DFT results

We ran r²SCAN on Pd<sub>2</sub>Mg<sub>5</sub>Y (#71) and found that its shear modulus is 23.4 GPa, its Young's modulus is 62.2 GPa, its Poisson ratio is 0.33, its density is 4.17 g/cm³, its hydrostatic bulk modulus is 61.3 GPa and its universal anisotropy index is 1.9.
We ran r²SCAN on HgSrO<sub>2</sub> (#166) and found that its shear modulus is 13.8 GPa, its Young's modulus is 38.5 GPa, its Poisson ratio is 0.40, its density is 6.58 g/cm³, its hydrostatic bulk modulus is 56.5 GPa and its universal anisotropy index is 9.9.
We ran r²SCAN on Cs5Cd2Tl11 (Amm2) and found that its shear modulus is 7.6 GPa, its Young's modulus is 19.2 GPa, its Poisson ratio is 0.26, its density is 7.39 g/cm³, its hydrostatic bulk modulus is 13.1 GPa and its universal anisotropy index is 0.47.
We ran r²SCAN on Nb2Cr3Fe (R-3m) and found that its shear modulus is 79.0 GPa, its Young's modulus is 211 GPa, its Poisson ratio is 0.34, its density is 8.00 g/cm³, its hydrostatic bulk modulus is 216 GPa and its universal anisotropy index is 0.13.
When WNb<sub>2</sub>Te<sub>6</sub> (#12) is calculated with r²SCAN+rVV10, the shear modulus is 21.7 GPa, the Young's modulus is 54.7 GPa, the Poisson ratio is 0.26, the density is 7.80 g/cm³, the hydrostatic bulk modulus is 33.5 GPa and the universal anisotropy index is 2.6.
When Ca2La3Ru (Immm) is calculated with r²SCAN, the shear modulus is 11.8 GPa, the Young's modulus is 30.0 GPa, the Poisson ratio is 0.27, the density is 4.34 g/cm³, the hydrostatic bulk modulus is 20.8 GPa and the universal anisotropy index is 0.61.
When NiCoV<sub>2</sub>Nb<sub>2</sub> (#38) is calculated with r²SCAN, the shear modulus is 76.3 GPa, the Young's modulus is 203 GPa, the Poisson ratio is 0.33, the density is 8.10 g/cm³, the hydrostatic bulk modulus is 195 GPa and the universal anisotropy index is 0.04.
We ran r²SCAN on ordered Zr<sub>0.25</sub>Ti<sub>0.75</sub>N (#65) and found that its shear modulus is 182 GPa, its Young's modulus is 449 GPa, its Poisson ratio is 0.23, its density is 5.94 g/cm³, its hydrostatic bulk modulus is 282 GPa and its universal anisotropy index is 0.16.